{"compound": "rhombohedral Ni9ZrMg2", "space_group": "R-3m", "system": "Ti substituting for Zr (Ti_Zr), 1 in 4", "method": "r2SCAN meta-GGA", "density of states within about 0.4 eV of the Fermi level [states/eV per atom]": 0.877}
{"compound": "LaAg4", "space_group": "Cmcm", "method": "PET-OMat-S (machine-learned potential)", "volume [Å³ per atom]": 23.3}
{"compound": "tetragonal Al4Au5RhFe2", "space_group": "I4/mmm", "method": "DFT (PBEsol)", "remark": "doubtful: the cell and its end members may not have kept one structure", "energy of mixing from FeRh3Al2 and FeAu3Al2 in the P4/mmm structure [meV/atom]": -24.11}
{"compound": "La3GaO6", "space_group": "Cmc21", "system": "H substituting for O (site 1 of 4), 1 in 24", "method": "r2SCAN meta-GGA", "substitution energy [eV]": 5.47}